DFT (r2SCAN) gives Ru substituting for Cu at the Σ5 (210)[001] symmetric tilt grain boundary in fcc Cu (one Ru atom per 0.14 nm² of boundary, pulled along its normal at 0 K with the lateral lattice held, 30-site bicrystal 3.6 Å across at its narrowest with boundaries 12 Å apart) (remark: not checked against measurements; usually a few % past an instability) a theoretical tensile strength from the maximum of the normal stress–strain curve of 22.3 GPa.